Computed values

Q: What does PET-OMat-S (machine-learned potential) give for Mg4STe3 (Amm2)?
A: The bulk modulus B is 37 GPa.

Task: estimate the GGA-PBEsol result for CuAsO<sub>4</sub> (I-4).
Answer: bulk modulus B 43 GPa

Q: What does PET-OMAD-S (machine-learned potential) give for Ti3Mo (Cmcm)?
A: The bulk modulus B is 123 GPa.

Task: estimate the SevenNet-l3i5 (machine-learned potential) result for Hf<sub>2</sub>Zr<sub>3</sub>TiN<sub>6</sub> (P-62m).
Answer: bulk modulus B 270 GPa

Q: What does PET-OMat-S (machine-learned potential) give for PtAl<sub>4</sub>Si (P4/mmm)?
A: The bulk modulus B is 91 GPa.

Task: estimate the HSE result for Hf<sub>2</sub>NiSn<sub>3</sub> (R-3m).
Answer: bulk modulus B 113 GPa

Task: estimate the PET-OMat-S (machine-learned potential) result for MnRuAl (P4/nmm).
Answer: bulk modulus B 205 GPa

Q: What does PET-OMAD-S (machine-learned potential) give for Mg2CdZnSeS3 (Cm)?
A: The bulk modulus B is 58 GPa.

Task: estimate the SevenNet-0 (machine-learned potential) result for Mg7ZnSn4 (P-43m).
Answer: bulk modulus B 35 GPa

Q: What does PET-OMat-S (machine-learned potential) give for TaMoPtNi (Pmmm)?
A: The bulk modulus B is 230 GPa.

Q: What does PET-OMAD-S (machine-learned potential) give for V<sub>2</sub>CuC (R3m)?
A: The bulk modulus B is 177 GPa.

Task: estimate the PET-OMat-S (machine-learned potential) result for NbPtIn (F-43m).
Answer: bulk modulus B 146 GPa

Task: estimate the PET-OMAD-S (machine-learned potential) result for BeAg2TiS4 (I-42m).
Answer: bulk modulus B 76 GPa

Task: estimate the GGA-PBEsol result for Sr2AlVO6 (Fm-3m).
Answer: bulk modulus B 186 GPa

Task: estimate the GGA-PBEsol result for B<sub>4</sub>N<sub>3</sub>P (Pm).
Answer: bulk modulus B 286 GPa

Q: What does MACE-MPA-0 (machine-learned potential) give for Cr<sub>2</sub>NiPt<sub>5</sub> (I4/mmm)?
A: The bulk modulus B is 237 GPa.

Task: estimate the GGA-PBEsol result for TiV<sub>4</sub>W (F-43m).
Answer: bulk modulus B 206 GPa

Task: estimate the HISS result for NbW<sub>3</sub> (Immm).
Answer: bulk modulus B 304 GPa

Q: What does MACE-MPA-0+D3(BJ) (machine-learned potential) give for In<sub>2</sub>ZnSnN<sub>4</sub> (Pm)?
A: The bulk modulus B is 130 GPa.

Task: estimate the HSE result for Mo<sub>2</sub>Pb<sub>3</sub>Sb (Fmm2).
Answer: bulk modulus B 118 GPa

Task: estimate the Stillinger-Weber (force field) result for CdHgZn2Se4 (Cm).
Answer: bulk modulus B 59 GPa

Task: estimate the MACE-MPA-0 (machine-learned potential) result for Ti<sub>4</sub>CoSi (I422).
Answer: bulk modulus B 148 GPa

Task: estimate the HSE result for Sc6TaNbO2 (Fm-3m).
Answer: bulk modulus B 109 GPa

Q: What does PET-OMat-S (machine-learned potential) give for Ge<sub>3</sub>As<sub>4</sub> (Fd-3m)?
A: The bulk modulus B is 56 GPa.